- amino-functionalized (001) facet of monoclinic-phase HfO2, carrying 3.8 NH2 bridges and 3.8 OH bridges per nm², C atom (in CHO2; bonded to H and 2 O) of reacted HCOOH (split into CHO2 (on Hf) and H (on N)), surface coverage 0.95 nm⁻²: HSE06 ΔSCF on r2SCAN+rVV10 geometries (remark: not checked against measurements; the surface is metastable, as it has a lower form; other products may be lower; less sure, as electrons probably drifted into a level that the hole pulls down) E_B(C 1s) − E_B(C 1s of gaseous HCOOH, site bonded to H and 2 O) -2.01 eV
- α-cristobalite SiO2(101) with 4.9 Q³ silanols/nm², C atom (in a molecule with no bond to the surface; bonded to 3 H and C; one of 3 alike) of intact adsorbed tBuCOOH, surface coverage 0.61 nm⁻²: r2SCAN ΔSCF on r2SCAN+rVV10 geometries (remark: not checked against measurements) core-level C 1s binding-energy shift (relative to C bonded to 3 H and C in gaseous tBuCOOH, a mean over 3 such atoms) -0.03 eV, initial-state part of the C 1s shift (relative to C bonded to 3 H and C in gaseous tBuCOOH, a mean over 3 such atoms) 0.46 eV, final-state (screening) part of the C 1s shift (relative to C bonded to 3 H and C in gaseous tBuCOOH, a mean over 3 such atoms) -0.49 eV